Simulation summary

SevenNet-l3i5 (machine-learned potential) gives BeCd₂Mg₃Se₆ [No. 1] a shear modulus (VRH average) of 16.87 GPa, an aggregate Young's modulus Y (VRH) of 45.26 GPa, a largest normal-mode wavenumber at the simulation cell's Brillouin-zone center of 441.2 cm-1, an energy of mixing ΔE_mix (reference states: Be₂CdSe₃ and Mg₂CdSe₃, both in space group Cc) of 9.307 meV/atom, a ν (Hill average) of 0.341 and a polycrystalline longitudinal elastic wave velocity vl of 4.105 km/s.

r2SCAN predicts that Zr4IrRhCo2 [Amm2] has a volume of 17.3 Å^3/atom.

PBEsol gives an aluminum dopant on a thallium site (AlTl) in Br₂Cl₄PdTl₂ [No. 139] (sublattice concentration 1/8) a substitution energy E_sub of -0.40 eV.

r2SCAN predicts that CaZn3Ta4N4O8 [P-42m] (remark: doubtful: the cell and its end members may not have kept one structure) has an energy of mixing ΔE_mix (reference states: CaTaNO₂ and ZnTaNO₂, both in space group I4/mcm) of 2.382 meV/atom.